Compound, System, Functional, Average C-Mo bond length to the surface [Å], Average Bader charge on each molecule's largest adsorbed fragment [e], Δμ per cell vs. the uninhibited surface (positive for positive end outward) [e Å]
clean (110) surface of molybdenum, "full inhibitor layer of 3-hexyne (bound by hexyne → C6H9* + ½ H2), supercell area 1.54 nm², surface density 3.3 molecules per nm²", r²SCAN+rVV10, 2.26, -1.37, 1.15